Simulation summary

Q: What does r2SCAN-D4//ωB97X-D3(BJ) give for the gas-phase ion-pair formation e⁻ + HfF2(NMe2)2 → HfF2(NMe2)⁻ + NMe2⁺ (rearranged) + e⁻ (remark: not checked against measurements)?
A: The reaction threshold energy from thermochemistry at 0 K is 9.21 eV.

Q: What does r²SCAN give for tetragonal (P42/nmc) HfO2 with Ba on 6.25% of the cation sites and compensating vacancies on 3.12% of the O sites (clamped to the polar phase's (001) plane at +2% biaxial strain, in its own lowest orientation, one quasi-random Hf30Ba2O62 cell) (remark: the same calculation in r2SCAN+rVV10 missed its lab check; the tetragonal cell is distorted, and is tetragonal only on average)?
A: The energy difference from the polar Pca2_1 film, E − E_film(Pca2_1) is 6.6 meV per formula unit.

Q: What does HSE give for Cl on C's site next to Sc on Si's site in 4H-SiC (P63mc) (in its lowest form at each charge) (remark: not checked against measurements)?
A: The (+/0) donor level above the valence band is 2.64 eV, the pressure derivative of the (+1/0) level position above the valence-band maximum is 8 meV/GPa and the pressure coefficient of the energy separation from the (+1/0) level up to the CBM is -5 meV/GPa.

Task: estimate the rev-vdW-DF2 result for the band of the antisymmetric deformation of CH3 bonded to Si (mixed with the umbrella of CH3 bonded to N; 6 modes per cell) at the reacting site after the step SiMe3(NMe2) → SiMe3* + NMe2* on pristine β-Ga2O3(010) (1.4 nm² cell) (remark: not checked against measurements; the product may have lower forms).
Answer: out-of-plane IR intensity per cell 7.0 km/mol